ωB97X-D3(BJ) predicts that gaseous CrCp(CO)2(NO)⁻ (doublet, anion of: dicarbonyl(cyclopentadienyl)(nitrosyl)chromium) has a Hirshfeld charge on the Cr atom of 0.27 e, a Hirshfeld charge on the cyclopentadienyl ligand of -0.36 e, a Hirshfeld charge on each carbonyl ligand of -0.27 e, a Hirshfeld charge on the nitrosyl ligand of -0.39 e, a Hirshfeld spin population on the Cr atom of -0.21 and a Hirshfeld spin population on the cyclopentadienyl ligand of 0.04.
ωB97X-D3(BJ) predicts that gaseous Cr(CO)4(PH3)⁻ (doublet, anion of: tetracarbonyl(phosphine)chromium) has a Hirshfeld charge on the Cr atom of 0.08 e, a least positive Hirshfeld charge on one carbonyl ligand of -0.31 e, a most positive Hirshfeld charge on one carbonyl ligand of -0.25 e, a Hirshfeld charge on the phosphine ligand of 0.02 e, a Hirshfeld spin population on the Cr atom of 0.39 and a lowest Hirshfeld spin population on one carbonyl ligand of -0.02.